First-principles data

Compound & Case & Functional & Remark & Result \\
\hline
gas-phase dissociative ionization e⁻ + nPrSH → CH2CH2SH⁺ (rearranged) + CH3 + 2 e⁻ & parent molecule: 1-propanethiol & B2GP-PLYP-D3(BJ)//ωB97X-D3(BJ) & not checked against measurements & thermochemical threshold Eth(0 K) 10.35 eV \\
substitutional Mg on the Ta site in amorphous Ta2N & avg. over sites & PBEsol on r2SCAN geometries & not checked against measurements; a learned potential made the glass; sites were chosen for an easy hop of the host's atom & binding energy with an adjacent tantalum vacancy, positive when binding is favorable 0.44 eV \\